Computed values

Within PBEsol on HSE06 geometries, the Si_Al-Mg_Al associate in alpha-Al2O3 (space group R-3c, #167) (charge +1, spin 1/2, about C1 symmetry, nucleus: Al with 6 O at 1.85 to 1.95 Å, 1.94 Å from the atom with the most spin) is found to have an e²qQ/h of ²⁷Al of 2.95 MHz and a net spin within the atom's Voronoi cell of -0.003 electrons.
Within r²SCAN on HSE06 geometries, the Mg_Al-B_Al associate in wurtzite AlN (space group P63mc, #186) (charge 0, spin 1/2, about Cs symmetry, nucleus: Al with 4 N at 1.84 to 1.89 Å, 1.89 Å from the atom with the most spin, mean of 2 alike) is found to have an e²qQ/h of ²⁷Al of 4.51 MHz and a net spin within the atom's Voronoi cell of -0.002 electrons.